First-principles data

crystal  space group  theory  remark  result
ZrTiBi  P4/nmm  r2SCAN meta-GGA  -  shortest Ti–Ti distance 2.83 Å; closest Ti–Bi contact distance 2.89 Å; closest Zr–Bi contact distance 2.99 Å
Li4MnCr3O8 (lithium manganese chromium oxide)  C2/m, monoclinic  HSE06 hybrid DFT  -  theoretical VBM–CBM gap 2.99 eV
Rb2Sr2UO6 (rubidium strontium uranium oxide)  C2/m, monoclinic  r2SCAN shifted to the HSE06 gap + spin-orbit coupling  -  long-wavelength index of refraction 1.75; optical permittivity ε_opt 3.05; optical constant n at 589 nm 1.78; static electronic birefringence 0.073; double refraction for 589 nm light 0.080; Abbe value 35
CsLi2I3 (cesium lithium iodide)  Cmcm, orthorhombic  r2SCAN+rVV10  -  closest Li–I contact distance 2.68 Å; closest Cs–I contact distance 3.98 Å
AcCoPaO5 (actinium cobalt protactinium oxide)  C2/c, monoclinic  r2SCAN+U  -  separation of the two highest valence bands in the VBM spin channel 0.00 eV
SrMg6Al2 intermetallic  P4/mmm, tetragonal  r2SCAN meta-GGA  metallic, and in good metals electrons carry most of the heat  electronic thermal conductivity from the Wiedemann–Franz law at 300 K 69 W/m·K; Pugh ratio (K/G) 1.62; compressional wave velocity 5.81 km/s; vt 3.38 km/s; mean acoustic wave velocity 3.75 km/s; T_Debye 385 K; κ_min 0.83 W/m·K
Cs3NaAu2P2 (cesium sodium gold phosphide)  Pm, monoclinic  r2SCAN+rVV10 shifted to the HSE06 gap  -  long-wavelength index of refraction 2.71; optical permittivity ε_opt 7.33; optical constant n at 589 nm 3.34; static electronic birefringence 0.529; double refraction for 589 nm light 1.354; threshold energy for direct absorption of 1 per micrometer 1.40 eV
La6FeCoSn2 intermetallic  I4mm, tetragonal  r2SCAN meta-GGA  -  N(EF) with SOC 0.59 per eV per atom
CsGa3S5 (cesium gallium sulfide)  P2_1/c, monoclinic  HSE06 hybrid DFT  -  theoretical Eg^dir 4.01 eV; theoretical electronic band gap Eg with SOC included 4.01 eV
Mg3CdTe4 (magnesium cadmium telluride)  P-43m, cubic  r2SCAN+rVV10  -  number of electrons in occupied 4d states per Cd atom 10; barycentre of the filled part of the Cd 4d band referenced to the valence band edge Ev -7.81 eV; number of electrons in occupied 5s states per Te atom 1.9; barycentre of the filled part of the Te 5s band referenced to the valence band edge Ev -10.16 eV; number of electrons in occupied 5p states per Te atom 5.3; barycentre of the filled part of the Te 5p band referenced to the valence band edge Ev -1.52 eV
Mg3Cu5  Cmmm  r2SCAN meta-GGA  -  ωp 8.03 eV; RMS Fermi velocity 10.7 ×10⁵ m/s; product of resistivity and mean free path 8.41 ×10⁻¹⁶ Ω m²; minimum plasma energy ħω_p 7.74 eV; plasma frequency along the direction where it is highest 8.23 eV; ρλ product along the best axis 8.21 ×10⁻¹⁶ Ω m²
Cs2Rb4Be2O5 (cesium rubidium beryllium oxide)  C2/m, monoclinic  r2SCAN shifted to the HSE06 gap  -  long-wavelength index of refraction 1.75; optical permittivity ε_opt 3.06; optical constant n at 589 nm 1.78; static electronic birefringence 0.021; double refraction for 589 nm light 0.022; Abbe value 30